DFT results

Si(111), with one H on each top Si atom, removal of one surface atom as SiH(g), 1.15 nm² cell / HSE06//r2SCAN+rVV10 (remark: not checked against measurements; an upper bound) / energy of removal at the most favourable site found, using surface ligands where any are needed: 6.96 eV
Pt(MeCp)Me3 adsorbed on amorphous HfO2 with 6.7 OH per nm², undissociated, 0.84 molecules/nm² / r2SCAN+rVV10 (remark: not checked against measurements; one small patch, and a learned potential made the glass) / adsorption energy, negative when adsorption is favourable: -1.09 eV
OH-terminated MgO(111) with a bridging OH density of 13.1 nm⁻², O atom (bonded to O of the surface; accepting 2 H bonds from O) of adsorbed atomic O, adsorbed at an areal density of 1.09/nm² / r2SCAN ΔSCF on r2SCAN+rVV10 geometries (remark: not checked against measurements; at best metastable, as a reacted form is lower; less sure, as electrons probably drifted into a level that the hole pulls down) / O 1s CLS relative to O coordinated to 2 H in an isolated H2O molecule: -6.11 eV / final-state relaxation contribution to the O 1s chemical shift from oxygen bonded to 2 hydrogen atoms in the free H2O molecule: -3.28 eV
gas-phase ion-pair formation e⁻ + ZrF4(py) → ZrF3(py)⁺ + F⁻ + e⁻, py: pyridine / PBE0-D3(BJ)//ωB97X-D3(BJ) (remark: not checked against measurements) / thermochemical threshold at 0 K: 8.73 eV
α-quartz SiO2 in P3221, nearest-neighbor Mg_Si–Mg_Si pair, in the q = -2 charge state / r2SCAN (remark: such values missed their lab check) / initial-state O 1s core-level binding energy shift relative to the pristine crystal for an atom 1.3 Å from the defect center: -1.19 eV / initial-state O 1s core-level binding energy shift relative to the pristine crystal for an atom 1.9 Å from the defect center: -0.45 eV / initial-state O 1s core-level binding energy shift relative to the pristine crystal for an atom 2.0 Å from the defect center: -2.65 eV / initial-state O 1s core-level binding energy shift relative to the pristine crystal for an atom 2.3 Å from the defect center: -3.86 eV / initial-state O 1s core-level binding energy shift relative to the pristine crystal for an atom 2.6 Å from the defect center: -3.65 eV / initial-state O 1s core-level binding energy shift relative to the pristine crystal for an atom 3.2 Å from the defect center: -3.56 eV
ZrO2 (polar orthorhombic Pca2₁) doped with Al on 6.25% of the cation sublattice and charge-balanced by vacancies on 1.56% of O sites, Zr30Al2O63 SQS (one configuration), (111) film, in-plane strain -1% biaxial, single domain, long axis labelled 1, polarization axis labelled 3 with its sense taken from the fluorite parent / r2SCAN (remark: not checked against measurements; the polar phase is strongly distorted; functionals disagree widely) / piezoelectric charge constant d33,f of a clamped film, perpendicular to the film plane: -11.52 pm/V
Al-doped Σ3 (111)[1-10] coherent twin grain boundary of fcc Ir, dopant on Ir site, 1.3 dopant atoms/nm² / PBEsol with spin–orbit coupling + Landauer transport (remark: the same calculation in r2SCAN missed its lab check on pure metals' clean boundaries; may not be converged) / excess specific resistance relative to the clean boundary: 0.104 fΩ m² / ASR (area-specific resistance): 0.241 fΩ m² / average electron reflection coefficient: 30.4 % / ballistic Landauer conductance per unit area: 1.262 ×10¹⁵ S/m²
non-crystalline In-Zn oxide of metal composition In:Zn = 1:5, O atom (bonded to 1 In and 3 Zn at 1.99 to 2.08 Å), undefected host, quenched structure no. 1 / r2SCAN (remark: such values missed their lab check; a learned potential made the glass) / ¹⁷O quadrupolar coupling constant C_Q: -2.72 MHz / η (EFG): 0.22
the gas-phase dissociative electron attachment e⁻ + SnMeI → SnI + CH3⁻ / PBE0-D3(BJ)//ωB97X-D3(BJ) (remark: not checked against measurements) / thermochemical threshold at 0 K: 2.32 eV
the gas-phase dissociative ionization e⁻ + TiHCl3 → TiCl3 + H⁺ + 2 e⁻ / r2SCAN-D4//ωB97X-D3(BJ) (remark: not checked against measurements) / thermochemical threshold at 0 K: 15.87 eV
amorphous In-Ga-Zn oxide (In:Ga:Zn = 2:1:1), O atom (neighbours Zn at 1.96 Å (which has 4 O), In at 2.19 Å (5 O), In at 2.20 Å (6 O), In at 2.23 Å (6 O); 2.37 Å from the defect) at interstitial H (charge 0; as H on metal; nearest metals Zn at 1.7 Å, In at 2.5 Å, Ga at 2.6 Å, In at 2.7 Å and In at 2.7 Å) / r2SCAN (remark: a learned potential made the glass; this form is never the stable one in HSE06) / one-third of the trace of the ¹⁷O hyperfine tensor: -35.0 MHz / ¹⁷O hyperfine tensor eigenvalue closest to zero: -5.0 MHz / principal value of A(¹⁷O) with the second-largest magnitude: -5.0 MHz / ¹⁷O hyperfine principal value (largest in magnitude): -94.0 MHz
non-crystalline In-Ga oxide of metal composition In:Ga = 1:5, O vacancy (charge +1; the missing O was bonded to 1 In and 2 Ga; nearest metals Ga at 1.6 Å, Ga at 1.7 Å, In at 2.6 Å, Ga at 3.3 Å and In at 3.7 Å) / HSE06 (remark: not checked against measurements; a learned potential made the glass) / energy relative to the average of the two neighboring charge states (positive if this form is never stable): 1.36 eV